- silicon (111) surface, initially bare with a (2×2) adatom and rest-atom structure, with 1.3 × 10¹⁴ Br atoms/cm² adsorbed, 1.53 nm² surface cell: r2SCAN+rVV10 (remark: from a provisional projection) ⟨ICOHP⟩ of intact Si–Si back bonds, before modification, surface Si sites taking up 1 added Br -5.51 eV, avg. ICOHP (Si–Si back bonds, intact), after modification, surface Si bound to 1 added Br -5.66 eV